First-principles data

B2GP-PLYP-D3(BJ)//ωB97X-D3(BJ) gives the gas-phase dissociative ionization e⁻ + Y(iPr-fmd)3 → Y(iPr-fmd)2⁺ + iPr-fmd + 2 e⁻ (iPr-fmd: N,N'-diisopropylformamidinato) (remark: not checked against measurements) a thermochemical threshold energy at 0 K of 9.46 eV.

ωB97M-V//ωB97X-D3(BJ) predicts that the gas-phase dissociative ionization e⁻ + Zr(NHtBu)(OMe)3 → Zr(OMe)3 + NHtBu⁺ (rearranged) + 2 e⁻ (remark: not checked against measurements) has a thermochemical threshold energy at 0 K of 8.93 eV.